Calculated properties

LaAgIn5 (P4/mmm), -2.25% equibiaxial strain in (001) by HSE06 -> energy relative to the unstrained structure 6.701 meV/atom, average in-plane stress (σxx + σyy)/2 (tensile > 0) -2.045 GPa
α-As2Te3 (C2/m), shear strain of +4.5% between the [001] and [010] directions by PET-OMat-S+D3(BJ) (machine-learned potential) -> energy relative to the unstrained structure 6.817 meV/atom, shear component of the stress tensor 1.757 GPa
Cu2CdHfSe4 (I-42m), -0.5% uniaxial strain along [001] by MACE-MPA-0 (machine-learned potential) -> energy relative to the unstrained structure 0.060 meV/atom, uniaxial stress (tension positive) -0.148 GPa
K5AgO2Se (P4/mmm), +2% [001] uniaxial strain by PET-OMat-S+D3(BJ) (machine-learned potential) -> energy relative to the unstrained structure 1.764 meV/atom, uniaxial stress (tension positive) 0.936 GPa